nitrogen substituting for oxygen in amorphous indium gallium zinc oxide (In:Ga:Zn = 3:1:1), at an O site with original Zn–O bonds of 2.00 and 2.06 Å and In–O bonds of 2.12 and 2.21 Å by HSE06 (remark: a learned potential made the glass; not checked against measurements, and a related check on crystals missed; a single hole may be bound too weakly; one site in one model) => transition level below conduction band (+1/0) 0.43 eV, transition level below conduction band (0/-1) 0.69 eV, transition level above valence band (+1/0) 1.69 eV, transition level above valence band (0/-1) 1.43 eV
H interstitial near the SiO$_{2}$–Si(111) interface, d = 2.0 Å from interface 2 into a-SiO$_{2}$, bonding: 1 O (q = +1), 1 H (q = -1) by HSE06 (remark: one site in one model; the defect moves or rebonds away from this site; this method missed its lab check; includes rebonding) => vertical level above valence band of Si (charge 0 to +1) -0.09 eV, relaxation energy after the vertical transition (charge 0 to +1) 0.96 eV, mass-weighted displacement ΔQ between the charge states (+1/0) 5.0 amu^½ Å